Formula, Space group, System, Theory, Remark, Isotropic HFCC of ¹⁰¹Ru [MHz], b(¹⁰¹Ru) [A∥ = a + 2b] [MHz]
monoclinic HfO2, P21/c, "interstitial Ru, charge -1, spin 1/2, about C1 symmetry, nucleus: Ru with 4 O at 2.04 to 2.28 Å and 5 Hf at 2.59 to 2.76 Å, part of the defect and with the most spin", PBEsol on HSE06 geometries, "transition-metal guests' couplings missed their lab check; this charge is never the stable one; the orbital term is left out, and may be large", -163, -24.9
wurtzite ZnO, P63mc, "Ru on Zn's site, charge +1, spin 5/2, about C3v symmetry, nucleus: Ru with 4 O at 2.04 to 2.05 Å, part of the defect and with the most spin", PBEsol on HSE06 geometries, "transition-metal guests' couplings missed their lab check; the orbital term is left out, and may be large", 48.5, -0.04